Calculated properties

formula, space group, theory, remark, net spin moment [μB/atom]
RbY(SeO3)Cl2, P-1, r²SCAN, -, 0.00
LiCu3TiSe4, P-43m, r²SCAN, -, 0.00
OsLuGe, "I4/mmm, No. 139", r²SCAN, -, 0.00
Al₅Ga₂Zn₂V₃, "P4/mmm, No. 123", r²SCAN, -, 0.00
CaSbAsO₆, "P312, No. 149", r²SCAN, -, 0.00
ordered CsI₀.₅Br₀.₅, "Pmma, No. 51", r2SCAN+rVV10, -, 0.00
ZrOSe, "P2₁3, No. 198", r²SCAN, -, 0.00
Rb3Sr2Pd6Ge6, I4/mmm, r2SCAN+rVV10, -, 0.00
TlSbO₃, "C2/m, No. 12", r2SCAN+rVV10, -, 0.00
NiAsP, Pbca, r²SCAN, -, 0.00
trigonal ZrLi₂F₆, -, r²SCAN, -, 0.00
CeSbH, P63/mmc, r2SCAN+rVV10, -, 0.00
NaC₂O₂, "P2₁/c, No. 14", r²SCAN, -, 0.00
MgBaH₄, "Cmcm, No. 63", rev-vdW-DF2, -, 0.00
TlVO3·H2O, P21, r²SCAN, -, 0.00
Mo₂Ta₇Sb, "P4/nmm, No. 129", r2SCAN+rVV10, -, 0.00
PbThLaSb, "Pmm2, No. 25", PBEsol, -, 0.00
RuCO₃, "R-3c, No. 167", r²SCAN, -, 0.00
Sn₂Ni₉Te₂, "I4mm, No. 107", r²SCAN, -, 0.00
NpAs, "R-3m, No. 166", r²SCAN, -, 1.98
Li₃TeO₄H, "P2₁/m, No. 11", r2SCAN+rVV10, -, 0.00
ordered TmNi₂In₀.₅Ga₀.₅, "Pmm2, No. 25", r²SCAN, 4f moments left out, 0.00
ZnCu₂SiS₄, "Pc, No. 7", r²SCAN, -, 0.00
AlTiRh₂, "Fm-3m, No. 225", r²SCAN, -, 0.00
Zr₂CSb₂, "P-3m1, No. 164", r²SCAN, -, 0.00
In₅Ru₄La₉, "I4/mmm, No. 139", r²SCAN, -, 0.00
LuOI, "P4/nmm, No. 129", r2SCAN+rVV10, -, 0.00
LiErO2, I41/amd, r²SCAN, 4f moments left out, 0.00
Li2BaCaH6, Fm-3m, r²SCAN, -, 0.00
TaSi₂, "I4/mmm, No. 139", PBE, -, 0.00
ordered BSe₀.₅S₀.₅, "P3m1, No. 156", optB88-vdW, -, 0.00
MgNd, "Pm-3m, No. 221", r²SCAN, 4f moments left out, 0.00